Computed values

* 6H-ZnS, (10-10) slab, 7.6 Å thick film: HSE06@PBE ionization energy 5.86 eV [measured: ZnS (phase not stated): ionisation energy = 7.6 eV]
* PbZnSe2 [R3m], sheet, 2 layers: HSE03 (remark: doubtful) ionization energy 6.01 eV